Calculations on the neutral Se_i defect in tetragonal CdNa2SiSe4 in I-42m (32-atom supercell, referenced to the pure elements) with r²SCAN+D4 yield a ΔEf of 1.42 eV.
Calculations on the neutral V_Zn defect in orthorhombic Cu-Zn-Al compound Cu4ZnAl3 in Pmma (32-atom supercell, referenced to the pure elements) with r2SCAN yield a ΔEf of 0.90 eV.
Calculations on the neutral V_Co defect in a sheet of cobalt platinum selenide (CoPtSe4) (36-atom supercell, referenced to the pure elements) with r2SCAN yield a ΔEf of 2.23 eV.
With PBEsol, we obtain for a neutral Cl vacancy in a sheet of RuTlOCl4 (28-atom cell, from the pure elements) a ΔEf of 1.44 eV.
With vdW-DF3-opt1, we obtain for a neutral Sb vacancy (next to 4 Al) in In3Al3As4Sb2 in Cm (36-atom cell, from the pure elements) (remark: doubtful: it includes the strain energy of another functional's geometry) a ΔEf of 2.94 eV.
With PET-OMat-S (machine-learned potential), we obtain for a neutral Xe interstitial in Y8Te in P-62m (27-atom cell, Y-rich) a ΔEf of 3.10 eV.
Calculations on the neutral V_Te defect in rhombohedral Sc2TeS in R3m (28-atom supercell, referenced to the pure elements) with LDA (remark: doubtful: it includes the strain energy of another functional's geometry) yield a ΔEf of 3.93 eV.
With MACE-MPA-0 (machine-learned potential), we obtain for a neutral Pt-on-Nb antisite (8-fold site) in Nb5Pt3O in P63/mcm (36-atom cell, from the pure elements) a ΔEf of 0.17 eV.
Calculations on a neutral O vacancy (site 3 of 5) in Lu2Si2O7 in P21/m (44-atom cell, from the pure elements) with MS1 (remark: doubtful: it includes the strain energy of another functional's geometry) yield a ΔEf of 5.56 eV.
With r²SCAN+SOC, we obtain for the neutral As_Ga defect (site 6 of 8) in monoclinic Ga8P2As3Sb3 in Pm (32-atom supercell, referenced to the pure elements) (remark: doubtful: it includes the strain energy of another functional's geometry) a ΔEf of 2.07 eV.
Calculations on a neutral Se-on-P antisite in Cu3PSe4 in P-43m (32-atom cell, from the pure elements) with PBEsol yield a ΔEf of 0.63 eV.
Calculations on the neutral Au_Zn defect in tetragonal Mg-Sc-Au-Zn compound Mg2Sc2Au3Zn in P-4m2 (32-atom supercell, referenced to the pure elements) with PBEsol yield a ΔEf of -0.85 eV.
With PBEsol, we obtain for a neutral C vacancy (next to 6 Zr) in ScZrSnC in P-3m1 (32-atom cell, from the pure elements) a ΔEf of 3.15 eV.
With PBEsol, we obtain for a neutral Sn vacancy in SnGeSi3 in C2/m (30-atom cell, from the pure elements) a ΔEf of 1.48 eV.
With r2SCAN, we obtain for the neutral C_i defect in orthorhombic V-Cr compound VCr3 in Cmcm (V-rich limit, 32-atom supercell) a ΔEf of 0.72 eV.
With PBEsol, we obtain for the neutral V_Fe defect in trigonal barium strontium iron oxide (Ba3SrFe2O9) in P-3m1 (45-atom supercell, referenced to the pure elements) (remark: not the ground state) a ΔEf of 8.88 eV.
Calculations on the neutral Zn_Au defect (4-fold site) in orthorhombic Ba-Au-Zn-Sn compound Ba2Au3Zn4Sn in C222 (30-atom supercell, referenced to the pure elements) with SevenNet-l3i5 (machine-learned potential) yield a ΔEf of 0.43 eV.
With r2SCAN, we obtain for the neutral V_La defect (7-fold site) in orthorhombic lanthanum nickel sulfide (La2NiS) in Cmcm (32-atom supercell, referenced to the pure elements) a ΔEf of 2.86 eV.
With HSE06, we obtain for the neutral V_Cu defect (site 3 of 4) in trigonal Au-Cu-Sn compound AuCu3Sn4 in P-3m1 (48-atom supercell, referenced to the pure elements) (remark: doubtful: it includes the strain energy of another functional's geometry) a ΔEf of 0.40 eV.
Calculations on a neutral He interstitial in Rb2CaCdF6 in Fm-3m (40-atom cell, from the pure elements) with SevenNet-0+D3(BJ) (machine-learned potential) yield a ΔEf of 0.54 eV.
Calculations on the neutral V_Pt defect in rhombohedral Sc-Pt-Ag-Cu compound Sc4Pt2AgCu in R-3m (32-atom supercell, referenced to the pure elements) with r²SCAN+SOC (remark: doubtful: it includes the strain energy of another functional's geometry) yield a ΔEf of 3.44 eV.
Calculations on a neutral Ba-on-Y antisite in BaYCu2Ge2 in P-3m1 (24-atom cell, from the pure elements) with LDA (remark: doubtful: it includes the strain energy of another functional's geometry) yield a ΔEf of 2.37 eV.
Calculations on the neutral V_Cu defect (site 3 of 4) in orthorhombic Hf-Zr-Cu compound HfZrCu6 in Pmm2 (32-atom supercell, referenced to the pure elements) with HSE06 (remark: doubtful: it includes the strain energy of another functional's geometry) yield a ΔEf of 0.84 eV.
Calculations on a neutral C interstitial in Ag2In in Pnma (24-atom cell, Ag-rich) with rev-vdW-DF2 (remark: doubtful: it includes the strain energy of another functional's geometry) yield a ΔEf of 3.72 eV.